With DFT (PBE), we obtain for Hf2MoWO10 (hafnium molybdenum tungsten oxide) [Cm, no. 8] (remark: doubtful: it includes the strain energy of another functional's geometry) a ΔE_mix vs. Pm HfMoO5 and Pm HfWO5 of 1.390 meV per atom.
Calculations on a SnGe4STe4(010) slab [Cm, no. 8] (6.3 Å thick layer) with HSE06@PBE yield an electron affinity (EA) of 4.1 eV.
Calculations on a neutral N vacancy defect (v_{N}) (next to 1 Si) in ZnSiN2 [R3m, no. 160] (vs. pure elements, 28 atoms/cell) with DFT (PBE) yield a defect formation energy of 1.6 eV.
Calculations on the (110) surface of AlTaO4 (aluminum tantalum oxide) [C2/m, no. 12] (10.9 Å thick layer) with DFT (PBE) yield a VBM depth below vacuum of 7.0 eV.
With DFT (PBEsol), we obtain for the (10-10) surface of TiMoN2 (titanium molybdenum nitride) [P-3m1, no. 164] (9.8 Å thick layer) a work function Φ of 4.3 eV.
With DFT (PBEsol), we obtain for Sn3PtSe4S4 [C2/m, no. 12] an avg. distance from S to its 3 NNs of 2.514 angstrom and an avg. distance from Se to its 3 NNs of 2.674 angstrom.
Calculations on In3Al2GaN6 (indium aluminum gallium nitride) [Cm, no. 8] with DFT (PBEsol) (remark: doubtful) yield an ε(0) of 12.
With DFT (PBE), we obtain for the (11-20) surface of GaAlN2 [P3m1] (4.8 Å film) an electron affinity (EA) of 3.9 eV.
With DFT (PBE), we obtain for AlIn5P5As [P1] a volume of 26 Å³ per atom.
With DFT (PBE), we obtain for Ba2N (barium nitride) [R-3m, no. 166] an electronic DOS in a window of about ±0.2 eV centered on the Fermi energy of 0.644 states/eV per atom and a mean carrier speed at the Fermi energy of 2.772 10⁵ m/s.
With DFT (LDA), we obtain for the (11-20) surface of Sc3AlN4 (scandium aluminum nitride) [R-3m, no. 166] (7.8 Å thick layer) (remark: doubtful: it includes the strain energy of another functional's geometry) a surface formation energy of 3.1 J m⁻².
Calculations on a neutral Mo-on-W antisite (Mo_{W}) in intermetallic WMo3 [P4/mmm, no. 123] (supercell size: 32 atoms, chemical potential limit: W-rich) with DFT (r2SCAN) (remark: doubtful: it includes the strain energy of another functional's geometry) yield a defect formation energy of 0.0 eV.
Calculations on a neutral Nb-on-Ti antisite (Nb_{Ti}) in NbTiS4 (niobium titanium sulfide) [P-6m2, no. 187] (calculated in a cell of 24 atoms) with r2SCAN+D3(BJ) (remark: doubtful: the cells may differ in a second way, such as a distortion that only some of them made, so their differences needn't come from the stated change) yield a maximum change in position of a host atom of 0.060 angstrom.
Calculations on a neutral Li vacancy defect (v_{Li}) in Li2O (lithium oxide) [Fm-3m, no. 225] (supercell size: 48 atoms, chemical potential limit: Li-rich) with DFT (PBE) (remark: doubtful: it includes the strain energy of another functional's geometry) yield a defect formation energy of 3.4 eV.
Calculations on neutral Cu in an interstitial position (Cu_{i}) in GaAlAs2 (gallium aluminum arsenide) [C222, no. 21] (vs. pure elements, 24 atoms/cell) with DFT (PBE) yield a defect formation energy of 1.7 eV.
With DFT (PBEsol), we obtain for the (100) surface of RbLiS (rubidium lithium sulfide) [P4/nmm, no. 129] (6.5 Å thick layer) a VBM depth below vacuum of 4.0 eV.
Calculations on a neutral W-on-S antisite (W_{S}) in WSSe [P-6m2, no. 187] (calculated in a cell of 24 atoms) with B3LYP yield a calculated HOMO-LUMO gap of 1.044 eV, a net magnetic moment of the simulation cell (spin only) of 2 Bohr magnetons and a largest atomic spin magnetic moment of 1.678 Bohr magnetons.
Calculations on Si substituting for Ga (site 2 of 2) in InGa2N3 [P3m1] (1 in 8) with DFT (LDA) yield a unit-cell parameter a of 3.242 angstrom, a lattice parameter c of 8.093 angstrom, an average distance from the impurity site to the 4 nearest atoms of 1.799 angstrom and a change in cell volume per atom of -0.905 %.
Calculations on H4MgCdO4 [C2/m, no. 12] with r2SCAN+D3(BJ) (remark: doubtful) yield a directional harmonic mean hole mass ⟨1/mh*⟩⁻¹ of 1.223 m0.
With DFT (PBE), we obtain for a hexagonal GdH3O3(0001) slab (7.2 Å thick layer) a largest atomic spin magnetic moment of 6.794 Bohr magnetons.
With DFT (PBEsol), we obtain for a Ge7Si(110) slab [C2/m, no. 12] (13.0-Å-thick slab passivated with hydrogen) an E_surf with the bulk solid and H2 molecules as reference states of 0.261 J m⁻².
With HSE06@PBE, we obtain for a two-dimensional crystal of matlockite-type BiOI (3-layer) an electron affinity (EA) of 4.5 eV.
With r2SCAN+D3(BJ), we obtain for a two-dimensional crystal of YBr (yttrium bromide) [P-3m1, no. 164] (2-layer) a cleaving energy of 0.2 J m⁻².
Calculations on SnGeSi4 [P-1, no. 2] with PET-OMat-S (machine-learned potential) yield a bulk modulus K of 71 GPa.